Relaxed structures from a DFT study of the gas-phase oxidative addition Rh(acac) + HBr → RhH(acac)Br; acac: acetylacetonate

They can include metastable forms and fragments. Learned potentials proposed many of the starting structures.

A free molecule (1 Br, 5 C, 8 H, 2 O and 1 Rh atoms, singlet), relaxed in ωB97X-D3(BJ):
17
pbc="F F F"
Rh 0.915 2.121 0.867
Br 0.351 4.335 1.534
C 2.063 -1.849 -0.283
H 2.823 -1.559 -1.025
H 1.489 -2.705 -0.661
H 2.596 -2.14 0.635
C 1.189 -0.657 0.012
O 1.794 0.357 0.477
C -0.2 -0.727 -0.222
H -0.597 -1.657 -0.627
C -1.119 0.285 0.069
C -2.591 0.062 -0.158
H -3.129 0.216 0.79
H -2.962 0.814 -0.87
H -2.801 -0.945 -0.542
O -0.862 1.451 0.544
H 1.042 2.599 -0.538

The reactants' complex (1 Br, 5 C, 8 H, 2 O and 1 Rh atoms, triplet), relaxed in ωB97X-D3(BJ):
17
pbc="F F F"
Rh -1.44 0.522 2.127
C 1.684 1.568 -0.861
H 2.521 1.77 -0.175
H 2.056 1.017 -1.735
H 1.288 2.542 -1.188
C 0.6 0.822 -0.109
O 0.135 1.428 0.904
C 0.211 -0.448 -0.589
H 0.735 -0.794 -1.48
C -0.762 -1.337 -0.078
C -0.977 -2.651 -0.803
H -2.028 -2.712 -1.125
H -0.321 -2.77 -1.675
H -0.804 -3.479 -0.098
O -1.506 -1.176 0.939
Br -1.2 2.687 3.46
H -0.194 3.009 2.486
